DFT results

PBEsol predicts that Cd6PbTe7 [R3m] has an E_form of -0.32 eV atom⁻¹.